{"compound": "Cs1 F2 K1 (110) surface", "space_group": "P4/mmm, No. 123", "system": "t_film = 11.4 Å", "method": "DFT (PBEsol)", "electron affinity [eV]": 0.8}